| formula | method | ground-state spin multiplicity |
|---|---|---|
| gaseous FeCp2 | ωB97M-V//PBE0-D3(BJ) | 1 |